r2SCAN gives PZT 50/50 (space group R3m) (remark: has imaginary modes) a min. phonon freq. (imag. as negative) of -19 cm^-1 and a maximum phonon wavenumber of 802 cm^-1.
r2SCAN predicts that Sr2ZrTiO6 (strontium zirconium titanium oxide) (space group Fm-3m) (remark: has imaginary modes) has a min. phonon freq. (imag. as negative) of -138 cm^-1 and a maximum phonon wavenumber of 852 cm^-1.
r²SCAN+U predicts that Pb3Mn5V2O16 (lead manganese vanadium oxide) (space group P-3m1) (remark: has imaginary modes) has a min. phonon freq. (imag. as negative) of -53 cm^-1, a maximum phonon wavenumber of 943 cm^-1 and a maximum ωLO(Γ) of 938 cm^-1.
r2SCAN predicts that YCuO3 (yttrium copper oxide) (space group P63cm) (remark: has imaginary modes) has a min. phonon freq. (imag. as negative) of -187 cm^-1.